Calculations on Gd-for-Al substitution at the (11-20) 180° domain wall of wurtzite-structure AlN (the armchair inversion boundary, charge 0, one defect per 107 Å² of wall, wall moving held flat) with LDA on r2SCAN+rVV10 geometries (remark: not checked against measurements) yield an energy barrier for the DW to step through the point defect, easy direction of motion of 1.751 eV, an energy barrier for the domain wall to step through the defect in the harder direction of 1.751 eV, an overall activation energy for the domain wall to cross the defect, easier direction of 2.061 eV, a largest overall uphill energy for the domain wall to get past the defect, harder of the two directions of 2.061 eV and a pristine-wall migration barrier for the same area of wall of 1.946 eV.

Calculations on N occupying the oxygen site in a-In2O3 (at an O site originally bonded to In at 2.09 Å, In at 2.14 Å, In at 2.17 Å, Fermi level at the conduction band minimum, against ½N2 and ½O2) with HISS (remark: a learned potential made the glass; not checked against measurements, and a related check on crystals missed; one site in one model) yield a defect formation energy, q = +1 of 4.76 eV and a defect formation energy, q = -1 of 4.29 eV.

Calculations on an N vacancy near the interface of SiO2 on Si3N4 (5.8 Å into the amorphous Si3N4 from interface 1, at a site bonded to 3 Si, Fermi level at the VBM of amorphous Si3N4, against N2 molecules) with r²SCAN (remark: one site in one model; includes a wider rearrangement of the stack; not converged with the cell's size; not checked against measurements) yield a formation energy (q = +3) of 2.44 eV.

Calculations on the reaction MoHO2I* + H* → MoO2I* + H2* on Mo(110) with rev-vdW-DF2 (remark: this method missed its lab check; only an estimate, as no saddle converged) yield an activation energy relative to the separately adsorbed reactants of 1.32 eV.

Calculations on the gas-phase dissociation Si(OMe)3(O2CH) → Si(OMe)3 + O2CH with r2SCAN-D4//ωB97X-D3(BJ) (remark: not checked against measurements) yield a bond dissociation energy at 0 K of 5.04 eV.

With harmonic transition-state theory on r2SCAN+rVV10//rev-vdW-DF2, we obtain for the reaction Ru(cymene)(chd)* + O* → Ru(cyclo[C(C(CH3)2)CHCHC(CH3)CHCH])(chd)* + OH* on Ru(10-11) (chd: 1,3-cyclohexadiene, cymene: p-cymene) (remark: the same calculation in rev-vdW-DF2 missed its lab check on barriers) a log10 of the forward reaction rate per site in s⁻¹ at unit coverages and 200 °C of -1.5, a log10 of the forward reaction rate per site in s⁻¹ at unit coverages and 300 °C of 1.0, a log10 of the forward reaction rate per site in s⁻¹ at unit coverages and 400 °C of 2.7 and a 300 °C reverse rate constant per site at unit coverages, log10(k/s⁻¹) of -24.0.

Calculations on a surface Ir atom (bonded to 9 Ir, and to Al of the adsorbate; level with the adsorbate-free surface's top heavy atom) beside intact adsorbed AlMe2Cl on clean Ir(111) (coverage 0.98 per nm²) with RPBE ΔSCF on r2SCAN+rVV10 geometries (remark: its lab check passed, but had no case like this; partly dissociated, with a bond stretched by over 18%) yield an Ir 4f7/2 core-level binding energy (CLBE, Fermi-level reference, aligned to one measured peak) of 60.30 eV and an Ir 4f7/2 BE shift from the substrate signal of -0.51 eV.

With r2SCAN+rVV10, we obtain for bis(acetylacetonato)dicarbonylruthenium adsorbed on a-WO3 with 4.1 OH/nm² (W native oxide model) (1.46 nm² cell) (remark: one patch of a glass that a learned potential made) a shift in the slab cell's dipole moment caused by adsorption (positive end towards vacuum counted as positive) of 0.21 e Å, a ΔZPE for adsorption of 0.03 eV and a harmonic-limit adsorption entropy at 250 °C, 1 bar of -239 J/(mol K).